First-principles data

HSE06 gives the (10-11) Co6ScGe6 surface (P6/mmm) (film 11.3 angstroms in thickness) a D(E) averaged from about 0.2 eV below to about 0.2 eV above EF of 0.334 states/eV per atom.

PET-OMat-S (machine-learned potential) gives the (110) Bi2InY surface (P4/mmm) (film 11.8 angstroms in thickness) a surface energy per unit area of 0.39 J/m2.

r2SCAN-L predicts that the (010) surface of Cu2CdGeS3Te (Cm) (15.8 Å film) has an ionization energy of 5.43 eV.

r2SCAN predicts that the (010) surface of LaScNiS3 (P21/m) (7.5 Å film) has an average nearest-neighbor distance of 2.390 Å, a geometric slab thickness excluding atomic radii of 6.590 Å and a minimum nearest-neighbour distance of 2.198 Å.

r2SCAN gives Sn4SeS3Te4 (Cm) a D(E) averaged from about 0.4 eV below to about 0.4 eV above EF of 0.242 states/eV per atom.

HSE06+D3(BJ) predicts that indium replacing tantalum (In_{Ta}) in 3R-TaSe2 (with 8.33% indium) (remark: doubtful: the cells may differ in a second way, such as a distortion that only some of them made, so their differences needn't come from the stated change) has a D(E) averaged from about 0.4 eV below to about 0.4 eV above EF of 0.291 states/eV per atom.

AM05 predicts that tungsten replacing strontium (W_{Sr}) (5-fold site) in Sr5O4 (I4/m) (1 in every 20 substituted) (remark: doubtful: it includes the strain energy of another functional's geometry) has a ΔE_sub of 6.05 eV.

HSE06 gives the (110) surface of CsK2Sb (Fm-3m) (12.1 Å film) a calculated electronic band gap of 0.88 eV. Experimentally, CsK2Sb (cubic, Fm-3m) has a band gap of 1.0 eV (p-type photocathode).